DFT results

Cs₂SiSe₄ (space group C2/m) | r2SCAN+rVV10 | energy above the hull (EAH): 0.0 meV per atom | cohesive energy of the solid: 3.50 eV per atom | crystal density: 4.14 g/cm^3
Fe2HfSn (space group Fm-3m) | r2SCAN meta-GGA | average on-site plus induced spin moment μ_s per Fe: 1.66 μB
Rb₂BaCdBi₂ (space group Pmc2₁) | r2SCAN+rVV10 | Bader volume averaged over Rb sites: 31.4 Å3 | Bader volume averaged over Ba sites: 30.7 Å3 | Bader volume averaged over Cd sites: 29.7 Å3 | Bader volume averaged over Bi sites: 54.8 Å3
Y₂B₃C (space group Pmm2) | r2SCAN meta-GGA | 4d-projected electron count per Y site in the occupied bands: 2.1 | Y 4d-band center vs. E_F (occupied states): -3.04 eV | 2p-projected electron count per B site in the occupied bands: 2.4 | B 2p-band center vs. E_F (occupied states): -3.81 eV | 2p-projected electron count per C site in the occupied bands: 3.2 | C 2p-band center vs. E_F (occupied states): -4.64 eV